| compound | symmetry | case | theory | remark | result |
|---|---|---|---|---|---|
| CH$_2$CHOH/Pt(111) | - | - | detailed balance with unit sticking on r²SCAN+rVV10//rev-vdW-DF2 | the same calculation in rev-vdW-DF2 missed its lab check on binding energies | log10 of the desorption rate constant in s⁻¹ (200 °C) -1.1; log10 of the desorption rate constant in s⁻¹ (300 °C) 2.1; log10 of the desorption rate constant in s⁻¹ (400 °C) 4.3 |
| RuAl(110) with 1.0 Br per square nanometre adsorbed on its terrace | - | etch step *AlBr + *Br → AlBr2(g) (the Al is an adatom, and takes Br from the terrace), lateral cell area of 1.00 nm² | transition-state theory on rev-vdW-DF2//r²SCAN+rVV10 | not checked against measurements; a higher saddle may lie on the way; its electronic state is in doubt; r2SCAN+rVV10's magnetism here may be an artefact; the products lie above the transition state | log10 of the rate constant of crossing the barrier in s⁻¹ (25 °C) 4.1; log10 of the rate constant of crossing the barrier in s⁻¹ (250 °C) 7.6; log10 of the rate constant of crossing the barrier in s⁻¹ (600 °C) 9.4 |
| gas-phase reaction ZnH(SiMe3) → Zn + SiHMe3 | - | - | ωB97M-V//PBE0-D3(BJ) | not checked against measurements | reaction enthalpy at 298 K -21.7 kJ/mol; Gibbs energy of reaction at 298 K and 1 bar -53 kJ/mol; Gibbs energy of reaction at 500 K and 1 bar -75 kJ/mol; Gibbs energy of reaction at 700 K and 1 bar -96 kJ/mol |
| single W atom on freestanding 1T-TiS$_2$ monolayer with two S vacancies at nearest sites on opposite faces | - | - | HSE06+rVV10 on r²SCAN+rVV10 geometries | not checked against measurements; the empty opening is metastable; assumes that the spin changes freely; a lower state that displaces an atom of the sheet isn't counted | barrier to pass through the sheet from its deepest site 1.58 eV |
| V_O filled by one H in amorphous InGaZnO$_4$ (cooling rate = 3 K/ps) | - | mean over 3 sites with 1 In + 1 Ga + 1 Zn around the site | HSE06 | a learned potential made the glass; not checked against measurements; leaves out levels buried in the valence band; some of its traps are shallow in r2SCAN, and may ionise in a larger cell | filled Kohn-Sham defect level relative to the conduction band minimum (charge -1) -1.15 eV |
| F interstitial in amorphous In-Ga-O (In:Ga = 3:1) | - | fluoride site at q = -1, F–In bond lengths 2.25, 2.36 and 2.37 Å, E$_F$ at the CBM, referenced to ½F$_2$ | HSE06 (relaxed in HSE06) | a learned potential made the glass; not checked against measurements; one site in one model | formation energy (charge -1) -2.74 eV |
| Pbca HfO$_2$ doped with Mo on 6.25% of cation sites, charge-compensated by vacancies on 3.12% of cation sites | - | fully relaxed, single Hf$_{29}$Mo$_2$O$_{64}$ SQS | PBEsol | not checked against measurements | shortest edge of the pseudocubic cell 4.973 Å; middle edge of the pseudocubic cell 5.038 Å; longest edge of the pseudocubic cell 5.206 Å |
| H-covered Si(110) | - | reaction GaCl3(g) + H* → GaCl2* + HCl(g) (exchange with a surface group; the two bonds swap partners) at a surface Si atom, 1.25 nm² cell | HSE06-D3(BJ)//r²SCAN+rVV10 | not checked against measurements; other bonds change too | reaction energy (from the separated reactants to the separated products) 0.07 eV; reaction energy (from the separated reactants to the adsorbed products, before desorption) -0.18 eV; desorption energy of the gaseous product 0.24 eV |
| MoNBr$_3$* → MoNBr$_2$* + Br* on the Mo/N-terminated β-Mo$_2$N(001) surface | - | - | RPBE//rev-vdW-DF2 | this method puts whole depositions too far uphill | reaction energy (each species adsorbed separately) -0.04 eV |
| CH$_2$ on Si-terminated tetragonal WSi$_2$(112) | - | - | rev-vdW-DF2 | this method missed its lab check; the surface itself rearranges | formation energy (against CH4(g) and H2(g)) 0.54 eV |
| gaseous AuMe(PF3)⁺ | - | doublet, cation of: methyl(trifluorophosphine)gold | ωB97X-D3(BJ) | - | zero-point energy 1.205 eV |
| cubic AlPd | P2$_1$3 | Al monovacancy (V$_{\mathrm{Al}}$) | RPBE + dilute-defect thermodynamics | not checked against measurements | effective formation energy at low temperature (stoichiometric crystal) 1.60 eV |
| gas-phase dissociative electron attachment e⁻ + AlMeBr2 → AlBr2 + CH3⁻ | - | - | ωB97M-V//ωB97X-D3(BJ) | not checked against measurements | thermochemical threshold energy at 0 K 3.53 eV |
| reaction SnCl$_4$(g) → SnCl$_3$(g) + Cl(g) | - | - | r²SCAN-D4//ωB97X-D3(BJ) | not checked against measurements | bond dissociation energy at 0 K 3.46 eV |
| nitrogen in-diffusion at Ru(10-10) | - | 1.4 N/nm², most stable surface site → most stable subsurface site within the top 2.15 Å | BEEF-vdW on rescaled rev-vdW-DF2 geometries | - | overall barrier (without zero-point energy) 1.56 eV |
| PtCl2(CO)* → PtCl2* + CO* on Si-terminated PtSi(011) (b < a < c) | - | - | harmonic transition-state theory on optB88-vdW//rev-vdW-DF2 | the same calculation in rev-vdW-DF2 missed its lab check on barriers | log10 of the forward rate constant in s⁻¹ (200 °C) 2.1; log10 of the forward rate constant in s⁻¹ (300 °C) 4.3; log10 of the forward rate constant in s⁻¹ (400 °C) 5.8; log10 of the backward rate constant in s⁻¹ (300 °C, per site at unit coverages) 7.6 |